crystal; space group; system; theory; electron affinity [eV]
AlGaO3; R3c, no. 161; (11-20)-oriented surface, 9.8 Å film; HSE; 4.29